First-principles data

With DFT-r2SCAN, we obtain for Ru₇B₃ (P6₃mc) a linear strain along a (%) per 1% increase in volume of 0.33 and a Δc/c0 in percent at a ΔV/V0 of 1% of 0.33.

With DFT-r2SCAN, we obtain for Ag₆RuF₁₂ (R3̄) a linear strain along a (%) per 1% increase in volume of 0.27 and a Δc/c0 in percent at a ΔV/V0 of 1% of 0.46.

With DFT-r2SCAN, we obtain for ZnGaPS (R3m) a linear strain along a (%) per 1% increase in volume of 0.34 and a Δc/c0 in percent at a ΔV/V0 of 1% of 0.33.

Calculations on 3R delafossite YCuO₂ with DFT-r2SCAN yield a linear strain along a (%) per 1% increase in volume of 0.42 and a Δc/c0 in percent at a ΔV/V0 of 1% of 0.16.

Calculations on Cu3V2O8 (P21/c) with DFT-r2SCAN yield a linear strain along a (%) per 1% increase in volume of 0.02, a per cent change in b-axis length for a unit-cell volume change of 1 per cent of 0.06 and a Δc/c0 in percent at a ΔV/V0 of 1% of 0.77.

With DFT-r2SCAN, we obtain for Mn₂CoGe (Imm2) a linear strain along a (%) per 1% increase in volume of 0.27, a per cent change in b-axis length for a unit-cell volume change of 1 per cent of 0.36 and a Δc/c0 in percent at a ΔV/V0 of 1% of 0.38.

With DFT-r2SCAN, we obtain for Hf₃Al₃C₅ (P6₃/mmc) a linear strain along a (%) per 1% increase in volume of 0.30 and a Δc/c0 in percent at a ΔV/V0 of 1% of 0.39.

Calculations on hexagonal NiSe with DFT-r2SCAN yield a linear strain along a (%) per 1% increase in volume of 0.28 and a Δc/c0 in percent at a ΔV/V0 of 1% of 0.45.

With DFT-r2SCAN, we obtain for alpha-NaTiO(PO₄) a linear strain along a (%) per 1% increase in volume of 0.54, a per cent change in b-axis length for a unit-cell volume change of 1 per cent of 0.14 and a Δc/c0 in percent at a ΔV/V0 of 1% of 0.44.

Calculations on CaCu5-type LaCu5 (P6/mmm) with DFT-r2SCAN yield a linear strain along a (%) per 1% increase in volume of 0.37 and a Δc/c0 in percent at a ΔV/V0 of 1% of 0.25.

With DFT-r2SCAN, we obtain for La₃AgSnS₇ (P6₃) a linear strain along a (%) per 1% increase in volume of 0.31 and a Δc/c0 in percent at a ΔV/V0 of 1% of 0.38.

Calculations on Zr3CN2 (Immm) with DFT-r2SCAN yield a linear strain along a (%) per 1% increase in volume of 0.33, a per cent change in b-axis length for a unit-cell volume change of 1 per cent of 0.32 and a Δc/c0 in percent at a ΔV/V0 of 1% of 0.34.

Calculations on Ni₃B (Cmcm) with DFT-r2SCAN yield a linear strain along a (%) per 1% increase in volume of 0.42, a per cent change in b-axis length for a unit-cell volume change of 1 per cent of 0.22 and a Δc/c0 in percent at a ΔV/V0 of 1% of 0.35.

With r²SCAN+rVV10, we obtain for Mo₂Se₃S (P3m1) a linear strain along a (%) per 1% increase in volume of 0.13 and a Δc/c0 in percent at a ΔV/V0 of 1% of 0.75.

Calculations on orthorhombic YF3 (Pnma) with DFT-r2SCAN yield a linear strain along a (%) per 1% increase in volume of 0.02, a per cent change in b-axis length for a unit-cell volume change of 1 per cent of 0.30 and a Δc/c0 in percent at a ΔV/V0 of 1% of 0.67.

With r²SCAN+rVV10, we obtain for MoO3 (Cmcm) a linear strain along a (%) per 1% increase in volume of 0.04, a per cent change in b-axis length for a unit-cell volume change of 1 per cent of 0.96 and a Δc/c0 in percent at a ΔV/V0 of 1% of 0.00.

Calculations on CoF₃ (C2/c) with r²SCAN+U yield a linear strain along a (%) per 1% increase in volume of 0.59, a per cent change in b-axis length for a unit-cell volume change of 1 per cent of 0.47 and a Δc/c0 in percent at a ΔV/V0 of 1% of 0.15.

With DFT-r2SCAN, we obtain for Sr₂Nb₅O₉ (P4/mmm) a linear strain along a (%) per 1% increase in volume of 0.30 and a Δc/c0 in percent at a ΔV/V0 of 1% of 0.41.

With DFT-r2SCAN, we obtain for MoPt₂ (Immm) a linear strain along a (%) per 1% increase in volume of 0.35, a per cent change in b-axis length for a unit-cell volume change of 1 per cent of 0.31 and a Δc/c0 in percent at a ΔV/V0 of 1% of 0.34.

With r²SCAN+U, we obtain for VMoF₆ (R3̄) a linear strain along a (%) per 1% increase in volume of 0.54 and a Δc/c0 in percent at a ΔV/V0 of 1% of -0.07.

Calculations on TiS₂ (R3̄m) with r²SCAN+rVV10 yield a linear strain along a (%) per 1% increase in volume of 0.11 and a Δc/c0 in percent at a ΔV/V0 of 1% of 0.78.

Calculations on Sr₂AlO₄ (I4/mmm) with DFT-r2SCAN yield a linear strain along a (%) per 1% increase in volume of 0.36 and a Δc/c0 in percent at a ΔV/V0 of 1% of 0.28.

Calculations on post-perovskite CaPtO₃ with DFT-r2SCAN yield a linear strain along a (%) per 1% increase in volume of 0.28, a per cent change in b-axis length for a unit-cell volume change of 1 per cent of 0.45 and a Δc/c0 in percent at a ΔV/V0 of 1% of 0.27.

With DFT-r2SCAN, we obtain for TmPdSn (P6̄2m) a linear strain along a (%) per 1% increase in volume of 0.28 and a Δc/c0 in percent at a ΔV/V0 of 1% of 0.44.

Calculations on BaSb₂Xe₅F₂₂ (Fmmm) with DFT-r2SCAN yield a linear strain along a (%) per 1% increase in volume of 0.46, a per cent change in b-axis length for a unit-cell volume change of 1 per cent of 0.34 and a Δc/c0 in percent at a ΔV/V0 of 1% of 0.20.

Calculations on M'-type GdTaO₄ with DFT-r2SCAN yield a linear strain along a (%) per 1% increase in volume of 0.23, a per cent change in b-axis length for a unit-cell volume change of 1 per cent of 0.54 and a Δc/c0 in percent at a ΔV/V0 of 1% of 0.23.

Calculations on Ta2Si (I4/mcm) with DFT-r2SCAN yield a linear strain along a (%) per 1% increase in volume of 0.33 and a Δc/c0 in percent at a ΔV/V0 of 1% of 0.35.

Calculations on Zn₄TeSe₃ (R3m) with r²SCAN+rVV10 yield a linear strain along a (%) per 1% increase in volume of 0.34 and a Δc/c0 in percent at a ΔV/V0 of 1% of 0.32.

With r²SCAN+U, we obtain for MnVF₅ (C2/c) a linear strain along a (%) per 1% increase in volume of 0.30, a per cent change in b-axis length for a unit-cell volume change of 1 per cent of 0.35 and a Δc/c0 in percent at a ΔV/V0 of 1% of 0.36.

With r²SCAN+rVV10, we obtain for SrP (P6̄2m) a linear strain along a (%) per 1% increase in volume of 0.33 and a Δc/c0 in percent at a ΔV/V0 of 1% of 0.34.

Calculations on Ba₂Cu₂CoO₂S₂ (I4/mmm) with DFT-r2SCAN (remark: In frozen waves, with the same functional and other k-points, the mode nearest to the one at 293 cm⁻¹ lies at 311, so that frequency is doubtful) yield a linear strain along a (%) per 1% increase in volume of 0.25 and a Δc/c0 in percent at a ΔV/V0 of 1% of 0.51.

Calculations on CrB₄ (Pnnm) with DFT-r2SCAN yield a linear strain along a (%) per 1% increase in volume of 0.37, a per cent change in b-axis length for a unit-cell volume change of 1 per cent of 0.22 and a Δc/c0 in percent at a ΔV/V0 of 1% of 0.41.